Calculated properties

HSE06@PBE gives WSnO5 (Pmc21) (uniaxial strain ∥ [001]: +1%) a calculated direct gap Eg,dir of 3.641 eV. PBEsol gives AlGa3N3As (P3m1) (same cell size and shape as In3AlN3As) a mean NN distance of 2.076 Å and an average Ga-site bond length (first coordination sphere) of 2.051 Å. PBE predicts that SnPbCl4 (R-3m) (-1.2% equibiaxial strain in (11-20)) has a volume per atom of 29 Å3/atom. LDA gives In4PAsSb2 (R3m) a formation enthalpy of -0.1 eV/atom. PBE gives a freestanding sheet of PbS an electron effective mass of 0.16 m₀. LDA gives InGaSe2 (P-3m1) (-1.2% biaxial strain in the (0001) plane) an electron effective mass of 0.09 m₀. PET-OMat-S (machine-learned potential) predicts that Na2SnWO6 (R-3) has a GH of 63.59 GPa, a modulus of elasticity (Hill average) of 165.2 GPa, a Poisson's ratio (Voigt–Reuss–Hill average) of 0.299, a longitudinal wave speed cL in a polycrystal of 6.049 km/s, a transverse wave speed cT in a polycrystalline solid of 3.241 km/s and a Debye temperature derived from elastic moduli of 468.2 K. PBE gives VHfO4 (P21/c) (same cell size and shape as TiVO4) a magnetic moment per atom of 0.2 μB/atom.